Calculated properties

At the r2SCAN ΔSCF on r2SCAN+rVV10 geometries level, a C atom (bonded to 3 H and Si; C-Si 1.86 Å; one of 2 alike) of intact adsorbed SiMe3(NMe2) on (2×2)-O/Ru(0001) (0.25 ML, hcp hollow) (areal coverage of 0.99 per square nanometer) (remark: not checked against measurements; the hole is probably overscreened in this small cell) shows a core-level C 1s binding-energy shift (relative to C bonded to 3 H and Si in gaseous SiMe3(NMe2), after adding the adsorbate-free surface's work function) of -0.14 eV.

According to r2SCAN+rVV10, the Mo/o-HfO2/Mo stack in short circuit ((001)-oriented Pca2_1 film, (110)-oriented metal) (10 cation planes thick, bcc Mo strained to fit the film, abrupt single-domain model, polarization counted from cubic fluorite, at the interface that the polarization points toward) (remark: not checked against measurements) has an areal density of O(film)–Mo(electrode) contacts of 8.9 per nm², a length of the shortest contact between oxygen in the film and molybdenum in the electrode of 2.06 Å, an average O(film)–Mo(electrode) contact distance of 2.14 Å, an areal density of Hf(film)–Mo(electrode) contacts of 28.0 per nm², a length of the shortest contact between hafnium in the film and molybdenum in the electrode of 2.82 Å and an average Hf(film)–Mo(electrode) contact distance of 3.23 Å.

According to HSE06 ΔSCF on r2SCAN geometries, a substitutional fluorine impurity at the oxygen site paired with a substitutional aluminum impurity at the yttrium site in C-type yttrium oxide (charge +1, on the Y site with 6 O at 2.25 to 2.33 Å, atom: Y with 5 O at 2.21 to 2.41 Å and 1 F at 2.31 Å, 2.3 Å from the defect) (remark: such values missed their lab check, which had only other elements) has an Y 3d core-level shift relative to the same site in the perfect crystal of 0.72 eV and an Y 3d BE shift referenced to the mean over Y sites in the pristine host of 0.80 eV.

According to r2SCAN+rVV10//rev-vdW-DF2, the reaction AlH3(N(CH3)3)* → AlH2(N(CH3)3)* + H* on Rh(111) precovered with 1.3 hfac per nm² (1.57 nm² cell, hfac: hexafluoroacetylacetonate) (remark: the same calculation in rev-vdW-DF2 missed its lab check on clean surfaces' barriers; the slab's lower magnetic state isn't used) has a saddle-point energy with respect to the gaseous reactant of -5.13 eV.

According to ωB97M-V//r2SCAN+rVV10, the ligand transfer F* + AlCl2(CH3) → Cl* + AlFCl(CH3), which hands Cl to a top Mg atom (originally bonded to 5 F) on (110)-oriented MgF2 surface (1.58 nm² slab cell) (remark: not checked against measurements; the ligand ends on another atom) has a ΔE (separated reactants → separated products) of 0.08 eV.

According to r2SCAN+rVV10, the reaction O-InMe2* + MeNH2 → O-InMe(NHMe)* + CH4 (co-reactant's ligand exchange; following O-H* + InMe3 → O-InMe2* + CH4; the grafted In is bonded to one O and one OH of the surface) on (101) surface of α-cristobalite SiO2 with 4.9 Q³ silanols per nm² (A_cell = 1.63 nm²) (remark: not checked against measurements) has an energy of reaction ΔE_r at the most favourable site studied (reactants and products both separated) of -0.68 eV.

According to r2SCAN molecular dynamics, one impact of a neutral 50 eV Ar atom on β-Si3N4 (0001) with surface densities of 6.0 Si–H and 6.0 NH per square nanometre (incidence along the surface normal, impact parameter 0.10 Å with respect to H at height 0.6 Å and 0.53 Å with respect to N at depth 0.2 Å, surface temperature 0 K, depth counted downward from the top host atom) (remark: one trajectory, not a mean) has a distance from the projectile to the nearest atom at 0.8 fs of 2.94 Å, a distance from the projectile to the nearest atom at 5 fs of 2.29 Å, a distance from the projectile to the nearest atom at 9.2 fs of 1.68 Å, a distance from the projectile to the nearest atom at 13.4 fs of 1.29 Å, a distance from the projectile to the nearest atom at 16.6 fs of 1.50 Å and a distance from the projectile to the nearest atom at 18.1 fs of 1.63 Å.

At the optB88-vdW//rev-vdW-DF2 level, the reaction Ru(Me-amd)2(CO)* → Ru(Me-amd)2* + CO* on Al/Ru-terminated RuAl(110) (Me-amd: N,N'-dimethylacetamidinate) (remark: the same calculation in rev-vdW-DF2 missed its lab check; the saddle has no imaginary mode on a rigid slab; the barrier may be too low, as DFT didn't follow the whole path) shows an energy barrier for the surface reaction from the adsorbed initial state of 0.09 eV.

According to ωB97M-V//ωB97X-D3(BJ), the reactant complex of the gas-phase protolysis WOF4 + (CH3)2NNH2 → WO(CH3N(CH3)NH)F3 + HF (singlet) (remark: not checked against measurements) has an enthalpy relative to the separated reactants at 298 K of -110.4 kJ/mol.

At the ωB97M-V//ωB97X-D3(BJ) level, the gas-phase dissociation Hf(NHtBu)(OMe)3⁺ → Hf(NHtBu)(OMe)2⁺ (rearranged) + OCH3 (remark: not checked against measurements) shows a fragmentation energy at 0 K of 3.14 eV.

At the r2SCAN+rVV10 level, the reaction SnCl3* → SnCl2* + Cl* (decomposition of an adsorbed fragment; the group's Cl moves to a surface Si atom that is three or more bonds from its site, and its Sn atom bonds to a surface Si atom that is three or more bonds from its site) at neighbouring atoms of two dimers in one row (Si-SnCl3 and Si-Cl) on otherwise clean Si(001)-2×1 (A_cell = 2.36 nm²) (remark: a state with two lone dangling bonds may have a lower, spin-polarized form; the surface rearranged as it relaxed) shows a final-state Cl–Si bond length (new bond) of 2.08 Å and a final-state Sn–Si bond length (new bond) of 2.96 Å.

At the rev-vdW-DF2 level, Ni adatom formation via Ni(CH3NC(CH3)NCH2)* → Ni* + CH3NC(CH3)NCH2* on the Al-terminated (100) face of NiAl (remark: this method puts whole depositions too far uphill) shows a reaction energy at infinite separation of the adsorbed species of -0.29 eV.

At the ωB97X-D3(BJ) level, the reaction of SiCl4 with PH3 to form PH2SiCl3 and HCl in the gas phase shows a distance between the Si and Cl atoms of the reacting bond in the first reactant of 2.02 Å, a Mayer bond order of the reacting Si-Cl bond in the first reactant of 1.25, a Hirshfeld partial charge on the Si atom of the first reactant of 0.34 e, a length of the reacting H–P bond in the second reactant of 1.42 Å and a Mayer bond order of the second reactant's reacting hydrogen–phosphorus bond of 0.98.

At the HSE06 on r2SCAN geometries level, an O atom (bonded to 2 In, 1 Ga and 1 Zn; 3.88 Å from the defect) at an O vacancy with one H 2.2 Å away (charge -1; as H on metal; the missing O was bonded to 2 Ga and 1 Zn; the metals nearest to the vacant site are Ga at 1.6 Å, Zn at 1.7 Å, Ga at 2.7 Å, Zn at 3.1 Å and Zn at 3.2 Å) in amorphous phase of In-Ga-Zn-O with 1:1:2 cation stoichiometry (remark: such values missed their lab check; a learned potential made the glass; metals trap two of the electrons, and in HSE06 such forms are almost never as stable as charge +1; includes a lasting rearrangement of the glass) shows a ¹⁷O QCC (C_Q) of 3.16 MHz.

According to r2SCAN ΔSCF, a Hf atom (bonded to 5 O at 2.08 to 2.18 Å and 1 W at 3.15 Å; 4.3 Å from the defect's centre; 3.0 Å into the monoclinic HfO2(010) from the electrode's outer plane) at N on O's site (1.5 Å outside the electrode's outer plane) in a stack of monoclinic HfO2(010) film contacted on both sides by W(110) (remark: atoms' shifts narrowly missed their lab check; one small model of the interface; atoms move off their sites; a final state screened by an electron from the metal, up to 1 eV under the poorly screened one; the oxide's binding energies are probably too high) has a Fermi-referenced Hf 4f binding energy of the solid minus the vacuum-referenced value for HfF4 gas of -8.91 eV.

According to transition-state theory with Eckart tunneling on PBE0-D3(BJ)//ωB97X-D3(BJ), the gas-phase ligand exchange NbH3Cp2 + Zn(C2H5)2 → NbH2(C2H5)Cp2 + ZnH(C2H5) (remark: not checked against measurements) has a log10(k_∞/cm³ molecule⁻¹ s⁻¹) at 100 °C of -33.5, a log10(k_∞/cm³ molecule⁻¹ s⁻¹) at 200 °C of -29.7, a log10(k_∞/cm³ molecule⁻¹ s⁻¹) at 300 °C of -27.2 and a log10(k_∞/cm³ molecule⁻¹ s⁻¹) at 400 °C of -25.4.